First-principles data

Crystal	Space group	Case	Theory	Result	measured
zinc-blende Si0.5Ge0.5	-	-	PET-OMat-S (machine-learned potential)	orientation-averaged phonon thermal conductivity at 300 K 114.5 W m-1 K-1; average lattice thermal conductivity of the isotopically pure crystal at 300 K 162.2 W m-1 K-1	-
Al2O3 (aluminum oxide)	R3m, No. 160	(0001)-plane biaxial strain: -1.5%	PET-MAD-S 1.6 (machine-learned potential)	orientation-averaged phonon thermal conductivity at 300 K 17.47 W m-1 K-1; phonon thermal conductivity perpendicular to the c-axis at 300 K 16.40 W m-1 K-1; κ_L along the c axis at 300 K 19.63 W m-1 K-1; average lattice thermal conductivity of the isotopically pure crystal at 300 K 17.49 W m-1 K-1	unstrained Al2O3 (alumina): thermal conductivity = 30 W/(m K) (ceramic, 298 K); unstrained Al2O3 (corundum, R-3c): thermal conductivity = 31.2 W/(m K) (in the basal plane, 298 K); unstrained Al2O3 (sapphire, R-3c): thermal conductivity = 0.42 W/(cm K), or 42 W/(m K) (single crystal, along c)
InN	F-43m	-	PET-OMAD-S+D3(BJ) (machine-learned potential)	orientation-averaged phonon thermal conductivity at 300 K 102.2 W m-1 K-1; average lattice thermal conductivity of the isotopically pure crystal at 300 K 103.2 W m-1 K-1	InN (P63mc): thermal conductivity = 1.2 W/(cm K), or 120 W/(m K)
LiBeAs (lithium beryllium arsenide)	P63/mmc, No. 194	-	DFT-r2SCAN	orientation-averaged phonon thermal conductivity at 300 K 4.471 W m-1 K-1; phonon thermal conductivity perpendicular to the c-axis at 300 K 5.901 W m-1 K-1; average lattice thermal conductivity of the isotopically pure crystal at 300 K 4.491 W m-1 K-1	-